{"compound": "tetragonal BeAg2SiTe4", "space_group": "I-4", "method": "an optimally tuned hybrid (PBE-based)", "SR exact-exchange weight from optimal tuning [%]": 31.9, "position variance ⟨r²⟩ − ⟨r⟩² of the tuning Wannier function [Å²]": 3.24}
{"compound": "TaRu7", "space_group": "P-6m2", "method": "DFT-PBEsol", "density [g/cc]": 13.34, "E_hull (compound itself excluded from the hull) [meV/atom]": 26, "DOS at EF [per eV per atom]": 1.02}
{"compound": "rhombohedral InAg4Mg3", "space_group": "R-3m", "system": "(01-18) slab", "method": "r2SCAN+rVV10", "surface energy σ [J/m²]": 1.03}
{"compound": "cubic Pd3Ba4", "space_group": "I-43d", "method": "DFT-r2SCAN", "formation energy [eV atom⁻¹]": -0.51}
{"compound": "cubic AlPdLi2", "space_group": "F-43m", "method": "DFT-r2SCAN", "formation energy [eV atom⁻¹]": -0.51}
{"compound": "stannite copper zinc germanium sulfide", "method": "DFT-r2SCAN", "mean atomic volume [A^3/atom]": 18.5}
{"compound": "cubic Mo3Nb4Ti", "space_group": "Im-3m", "system": "(110) slab, slab: large", "method": "DFT-r2SCAN", "energy of fluorine adsorption with the regularized-restored SCAN (r²SCAN) functional [eV]": -2.43}
{"compound": "monoclinic Pd16B3", "space_group": "C2/c", "system": "(100) slab", "method": "DFT-r2SCAN", "WF [eV]": 4.77}